First-principles data

- LaPd2P2 (space group I4/mmm), lattice parameters set to LaNi2P2 values: DFT-r2SCAN DOS within ~0.2 eV of EF 0.261 states/eV per atom
- TaTiNb2Cu4 (space group P4mm), P = 4 GPa: LDA (VWN) DOS within ~0.2 eV of EF 0.782 states/eV per atom